Computed values

Ca0.631Ba0.369O in #225, random solid solution by r²SCAN -> formation energy -2.94 eV/atom
hexagonal perovskite Ba3NiIr2O9 by r²SCAN -> formation energy -1.88 eV/atom
cubic Y2O3, carbon on the oxygen site (CO) by r2SCAN with HSE06 band edges (remark: further charges may be stable) -> transition level above valence band (0/-1) 3.42 eV, transition level below conduction band (0/-1) 2.23 eV, transition level above valence band (-1/-2) 4.20 eV, transition level below conduction band (-1/-2) 1.45 eV
bixbyite In2O3, platinum interstitial migration, doubly positive by r²SCAN (remark: r2SCAN's barrier changed by +0.32 eV from the smaller supercell to the larger, so it may not be converged in the cell's size; this method missed its lab check) -> migration barrier (in all three dimensions) 1.33 eV